1. Cr at the Σ17 (530)[001] symmetric tilt grain boundary in bcc Mo, substituting for Mo 3.6 Å from the boundary plane, one solute atom per 0.87 nm²: r²SCAN (remark: this method missed its lab check) segregation energy relative to a substitutional site in bulk Mo (negative = favorable segregation) -0.10 eV
2. Sb at the coincidence interface of Mo(110) with β-Si3N4(0001), substituting on the most open Mo site, one solute atom per 1.05 nm², matched at 15:2 surface cells, rotated by 19.5°, Si3N4 strained by 3.6% and 1.5%: r²SCAN (remark: not checked against measurements; an idealized interface, with no sites tried inside the Si3N4) segregation energy relative to a substitutional site in bulk Mo (negative = favorable segregation) -1.45 eV
3. Fe at the Mo(001)/TiN(001) coincidence interface, one solute atom per 0.79 nm², matched at 8:9 surface cells, rotated by 45°, TiN strained by -0.7% and -0.7%: RPBE (remark: not checked against measurements; an idealized interface, with no sites tried inside the TiN) ΔE_seg for the most stable segregation site, bulk Mo substitutional reference (negative = attractive) -1.65 eV
4. Ag at the coincidence interface of Mo(110) with bcc Ta(110), one solute atom per 0.63 nm², matched at 9:8 surface cells, rotated by 19.5°, Ta strained by 1.1% and 1.1%: r²SCAN (remark: not checked against measurements; an idealized interface, with no sites tried inside the Ta; an atom of the conductor has entered the other material) ΔE_seg for the most stable segregation site, bulk Mo substitutional reference (negative = attractive) -0.60 eV